{"formula": "Ba3MoO9Zr2", "sg": "C2/m", "case": "(100) surface plane, top layer a half-occupied layer of O, then BaZrO", "xc": "r2SCAN+U", "surface energy [J/m2]": 1.50}
{"formula": "O3PdSr", "sg": "C2221", "case": "(010) surface plane, top layer a half-occupied layer of Sr2O2, then 2 O", "xc": "r2SCAN", "surface energy [J/m2]": 1.02}
{"formula": "Cu2GaSr", "sg": "R-3m", "case": "(0001) surface plane, top layer a half-occupied layer of Sr, then Cu", "xc": "r2SCAN", "surface energy [J/m2]": 0.92}
{"formula": "Li3O4Ta", "sg": "Pmn21", "case": "(230) surface plane, top layer LiO (out of Li3O4Ta), then Li2TaO3 (out of Li3O4Ta) and Li3O4Ta", "xc": "r2SCAN", "surface energy [J/m2]": 0.57}
{"formula": "LaOPZn", "sg": "P4/nmm", "case": "(100) surface plane, top layer LaOPZn, then LaOPZn", "xc": "r2SCAN", "surface energy [J/m2]": 0.98}
{"formula": "La4O4Se3", "sg": "Amm2", "case": "(100) surface plane, top layer a half-occupied layer of LaOSe, then LaO", "xc": "r2SCAN", "surface energy [J/m2]": 0.81}
{"formula": "CoLaMg4", "sg": "Pmma", "case": "(100) surface plane, top layer a half-occupied layer of LaMgCo, then Mg", "xc": "r2SCAN", "surface energy [J/m2]": 0.84}
{"formula": "Cu2MnS8Ti3", "sg": "R-3m", "case": "(10-11) surface plane, top layer a half-occupied layer of Ti, then Cu", "xc": "r2SCAN", "surface energy [J/m2]": 0.82}
{"formula": "BaCdFSb", "sg": "P4/nmm", "case": "(100) surface plane, top layer BaCdFSb, then BaCdFSb", "xc": "r2SCAN+rVV10", "surface energy [J/m2]": 0.72}
{"formula": "Cd3O2S", "sg": "Cc", "case": "(010) surface plane, top layer CdO, then S", "xc": "r2SCAN", "surface energy [J/m2]": 0.64}
{"formula": "AlFeGa4", "sg": "I4/mcm", "case": "(101) surface plane, top layer a half-occupied layer of Ga2Al, then Ga", "xc": "r2SCAN", "surface energy [J/m2]": 1.11}
{"formula": "GaLaS4Sr", "sg": "P21/m", "case": "(001) surface plane, top layer Sr, then S", "xc": "r2SCAN+rVV10", "surface energy [J/m2]": 0.62}